Calculated properties

Cu2S (P43212), (102) surface by the study of adsorption in HSE06+D4 (starting from r2SCAN's structures) -> C* adsorption energy ΔE_ads (hybrid DFT, HSE06+D4) 4.72 eV
zirconium monosulfide (P4/nmm), (001)-oriented surface by r2SCAN meta-GGA -> E_surf 0.35 J/m^2
AuGe4 (Ccce) by r2SCAN meta-GGA -> γ (most stable face and termination) 0.00 J/m^2, work function Φ for the most stable facet and termination 4.53 eV
ordered AlSb0.5P0.5 (R3m) by r2SCAN meta-GGA -> electronic part of the relative permittivity at the r²SCAN level 8.89
cubic hafnium(IV) nitride (I-43d), neutral nitrogen vacancy (V_N) by r2SCAN meta-GGA -> M_tot(with vacancy) − M_tot(pristine) 0.00 μ_B
Sn2GeSi (I-42d), Mn on Sn's site by the study of a defect (r2SCAN, against HSE06's band edges) -> defect formation energy at mid-gap under the most favorable growth conditions 1.56 eV
Sc2TiO5 (Cmc21), (010)-oriented surface, on: anion by r2SCAN+U -> adsorption energy of atomic hydrogen on a surface anion -0.30 eV
LaAl5 (Cmcm) by r2SCAN, from the Fermi surface -> direction-averaged plasma frequency 4.26 eV